| crystal | symmetry | theory | magnetic moment [μB per atom] |
|---|---|---|---|
| MgMo2OHTe4Br | #156 | HSE06+D3 | 0.00 |